{"formula": "Ga2HfO5", "sg": "Cmcm", "xc": "r²SCAN", "formation enthalpy [eV/atom]": -2.64}
{"formula": "Os₂Si", "sg": "Pbam", "xc": "r²SCAN", "volume [A^3/atom]": 13.3}
{"formula": "TiTaCr", "sg": "Cmmm", "xc": "r²SCAN", "density [g/cc]": 9.58, "energy above the convex hull of competing phases [meV/atom]": 112, "cohesion energy [eV/atom]": 5.27, "density of states at the Fermi level [per eV per atom]": 0.87}
{"formula": "BiNbSb₂Te₆", "sg": "P1", "case": "non-spin-polarized", "xc": "r2SCAN+rVV10", "volume [A^3/atom]": 31.7}